{"formula": "Ga2PbBr6", "sg": "#146", "case": "biaxial ε∥ = -1.5%, (0001) plane", "xc": "r2SCAN+D3(BJ)", "calculated smallest direct gap [eV]": 3.030}
{"formula": "HfTiSe2Te2", "sg": "Pm", "case": "+1% biaxial strain in the (100) plane", "xc": "HISS", "remark": "doubtful", "calculated smallest direct gap [eV]": 0.318}